Simulation summary

Calculations on Pd5AuBi2 in Pmma with DFT (r2SCAN) yield a formation enthalpy of -0.20 eV atom⁻¹.